AlNaSTe [I212121, #24]
functional: DFT-HSE06
theoretical band gap: 3.47 eV